crystal & case & functional & remark & result \\
\hline
amorphous HfO₂ with 6.7 OH per nm², then with OH replaced by Cl at 3.3 per nm² & recoil ejection of Hf from the surface, Hf launched straight out along the surface normal, 5×Hf-O + 2×Hf-Cl bonds, 3.39 Å under the highest atom, A = 1.19 nm², T = 0 K & RPBE on r2SCAN geometries & not checked against measurements; a learned potential made the glass & energy to remove a neutral Hf atom to infinity without relaxation 21.65 eV \\
α-quartz SiO₂(0001) slab with 7.0 HBr adsorbed per nm² of its initially bare, Si–O–Si-bridged face & simulation cell with a 1.44 nm² cross-section parallel to the surface & HSE06//r2SCAN+rVV10 & a rebuilt layer, which a real surface needn't reach & conduction band edge of the slab's upper half on the absolute (vacuum) scale -1.56 eV \\